Calculated properties

Zr<sub>2</sub>CSn MAX phase, (0001) in-plane biaxial strain of -0.75% by revTPSS → density of states within about 0.2 eV of the Fermi level 0.405 states/eV per atom
GeSi<sub>3</sub> (Fmm2), (100) in-plane biaxial strain of -1% by PW91 → computed band gap 0.2 eV